| Crystal | Space group | Theory | Result |
|---|---|---|---|
| LiNbWO6 | P3 | PBEsol | net magnetic moment 0.00 μB per atom |
| CsPd5AlTe2 | P4/mmm | r2SCAN+rVV10 | formation energy -0.68 eV per atom |
| monoclinic aluminum niobate | C2/m | r²SCAN | formation energy -3.10 eV per atom |
| Mg2ScTaO6 | R3 | HSE06 | calculated least direct gap 6.26 eV |